Simulation summary

Experimentally, CdAl2Se4 (I-4) has a bulk modulus of 52.1 GPa (tetragonal, chalcopyrite type, Birch-Murnaghan fit). When defect chalcopyrite CdAl2Se4 (space group I-4) is calculated with r2SCAN+rVV10, the bulk modulus K is 41 GPa.